{"compound": "In(SH)S", "space_group": "P2₁/m", "method": "r²SCAN", "volume [Å³ per atom]": 21.1}
{"compound": "SrPdGe₃", "space_group": "I4mm", "method": "r²SCAN", "α²F-weighted log-average phonon energy from r2SCAN [meV]": 13.2, "λL (clean limit, r2SCAN) [nm]": 46, "ξ_clean (r²SCAN) [nm]": 611, "spread of SC gap Δ(k) over the FS, r2SCAN [%]": 33, "λ⟨ω²⟩ (r2SCAN) [meV²]": 128}
{"compound": "KPdSb", "space_group": "P6₃/mmc", "method": "a learned potential, which relaxed it where DFT didn't", "V (MLIP-relaxed) [Å³ per atom]": 29.62, "MLFF formation energy at the MLFF-optimized geometry [eV/atom]": -0.324, "distance to the convex hull for the structure optimised solely with a machine-learnt potential [meV/atom]": 232}
{"compound": "ZnSnTe5", "space_group": "I-4", "system": "gap: own, wavelength: 589, thickness: 500", "method": "r2SCAN+rVV10 with independent particles and r2SCAN+rVV10's gap, at 589 nm", "refractive index at 589 nm": 4.98, "birefringence value (Δn) at λ = 589 nm": 1.281}
{"compound": "Sr₂IrAl", "space_group": "P6̄m2", "method": "r²SCAN", "volume [Å³ per atom]": 34.3}
{"compound": "GaAlO₃", "space_group": "R3̄", "method": "DFT-LDA", "absorption length at 30.4 nm (TDDFT) [nm]": 17.8, "absorption length at 58.4 nm (TDDFT) [nm]": 6.1, "TDDFT reflectance at 30.4 nm [%]": 1.03, "TDDFT reflectance at 58.4 nm [%]": 24.2}
{"compound": "RbKO", "space_group": "F4̄3m", "method": "GGA-PBEsol", "remark": "without LO-TO splitting", "highest-frequency Γ mode without LO–TO splitting [cm^-1]": 188}
{"compound": "ThGeTe", "space_group": "P4/nmm", "measured": "ThGeTe (tetragonal): density 8.97 g/cm³ (powder, X-ray density)", "method": "r2SCAN+rVV10", "mass density [g cm⁻³]": 8.79, "E_hull (compound itself excluded from the hull) [meV/atom]": 37, "cohesive energy of the solid [eV/atom]": 5.42, "density of states at the Fermi level [per eV per atom]": 0.18}